IrF6 adsorbed on Al/Ir-terminated IrAl(110)
functional: rev-vdW-DF2
remark: the surface itself rearranges; some starts fell apart, so it may be short-lived
shortest bond between an Ir atom of the adsorbate and an Ir atom of the surface: 2.84 Å
minimum bond length from adsorbed-species iridium to surface aluminum: 2.99 Å
minimum bond length from adsorbed-species fluorine to surface aluminum: 1.80 Å
minimum bond length from adsorbed-species fluorine to surface iridium: 2.31 Å
longest Ir-F bond length in the adsorbate: 2.24 Å

Ir(cyclo[C(CHCH3)CHCHCHCH]) adsorbed on Ir(111) precovered with 5.8 O per nm², 1.03 nm² cell
functional: rev-vdW-DF2
shortest bond between an Ir atom of the adsorbate and an Ir atom of the surface: 2.55 Å
largest C-C bond length inside the adsorbate: 1.49 Å
longest Ir-C bond length in the adsorbate: 2.25 Å

IrF4 adsorbed on Si-terminated IrSi(011) (axes b < a < c)
functional: rev-vdW-DF2
remark: some starts fell apart, so it may be short-lived
shortest bond between an Ir atom of the adsorbate and an Ir atom of the surface: 2.62 Å
minimum bond length from adsorbed-species iridium to surface silicon: 2.98 Å
minimum bond length from adsorbed-species fluorine to surface silicon: 1.71 Å
longest Ir-F bond length in the adsorbate: 2.18 Å